First-principles data

crystal & system & theory & remark & result \\
\hline
exchange reaction TiBr$_4$(g) + SiH(CH$_3$)$_3$(g) → TiHBr$_3$(g) + SiBr(CH$_3$)$_3$(g) & - & CCSD(T)//ωB97X-D3(BJ) & not checked against measurements & ΔH$_r$(T = 298 K) 69.3 kJ mol⁻¹ \\
amorphous Al$_2$O$_3$ film surface with an areal OH density of 7.2/nm² & reaction Mo(cht)(CO)3 → Mo(cht)(CO)2* + CO (Mo(cht)(CO)3 = tricarbonyl(cycloheptatriene)molybdenum) at a full inhibitor layer of bis(dimethylamino)dimethylsilane (bound by SiMe2(NMe2)2 + H* → SiC4H12N* + C2H7N; 1.8 per nm²), less one molecule per cell,, supercell area 1.11 nm², p$_{gas}$ = 10 Pa & transition-state theory on ωB97M-V//r2SCAN+rVV10 & not checked against measurements; one patch of a glass that a learned potential made; the slab has a lower form; with estimated vibrations & k$_B$ T² d ln k/dT for the reaction from the adsorbed state at 250 °C 1.51 eV; log10 of the surface reaction rate constant relative to the adsorbed state, k in s⁻¹, T = 250 °C -1.5; common logarithm of the rate coefficient for the reverse process (per second) at 250 °C 5.1; log10 γ (γ = reaction probability per collision) at 250 °C -10.5 \\
first transition state in the aqueous cleavage of the Hf-O bond of Hf(OH)3-OHf(OH)3 (a cluster model of HfO2) by acetic acid & 3 further explicit waters, etchant at 1 mol/L, a path on which the metal first binds the new group; at this point: Hf-O forms & ωB97M-V/SMD//B3LYP-D4 & - & Hf-O Wiberg bond order (bond to the leaving group) 0.45; IAO charge on the central Hf atom 1.76 e; intrinsic atomic orbital (IAO) charge of the departing oxygen -0.82 e; Wiberg bond index of the forming Hf–O bond 0.05 \\
reaction AlH(CH3)2* → AlH(CH3)* + CH3* on Al/Ni-terminated NiAl(110) precovered with 8.5 CO per nm² & lateral cell area: 0.94 nm² & optB88-vdW//rev-vdW-DF2 & the same calculation in rev-vdW-DF2 missed its lab check on clean surfaces' barriers; the layer rearranges into a higher form than its reference, and a lower one may exist & activation energy of the reverse reaction from the separately adsorbed products 0.32 eV \\
the reaction SiF2I* → SiFI* + F* on Si-terminated tetragonal WSi2(112) & - & optB88-vdW//rev-vdW-DF2 & not checked against measurements & Δ$_r$E for separately adsorbed species -0.21 eV \\
single Zn atom on freestanding 1T-TiS$_2$ monolayer with two S vacancies at nearest sites on opposite faces & - & r2SCAN+rVV10 & not checked against measurements; the empty opening is metastable & cross-layer diffusion barrier starting at the landing site 0.95 eV \\
isolated Cd⁰–Ba⁰ atom pair & lowest-energy state found, classical scattering from the repulsive branch, Ba incident on Cd at rest, as a function of laboratory energy & scalar-relativistic r2SCAN & not checked against measurements & nuclear stopping cross section at 222 eV 622 eV Å²; nuclear stopping cross section at 666 eV 1190 eV Å²; nuclear stopping cross section at 2222 eV 2280 eV Å²; nuclear stopping cross section at 6665 eV 3680 eV Å² \\
MoOCl$_4$/Ir(111), clean surface & molecularly adsorbed at 0.98 per nm² & r2SCAN+rVV10 & partly dissociated, with a bond stretched by over 18%; at best metastable, as a reacted form is lower in r2SCAN+rVV10 & shortest interfacial Mo-Ir bond, adsorbate Mo to substrate Ir 2.49 angstrom; shortest interfacial Cl-Ir bond, adsorbate Cl to substrate Ir 2.36 angstrom; shortest interfacial O-Ir bond, adsorbate O to substrate Ir 2.05 angstrom; largest-magnitude change in Mo-Cl bond length on adsorption (signed) 0.529 angstrom; largest-magnitude change in Mo-O bond length on adsorption (signed) 0.111 angstrom \\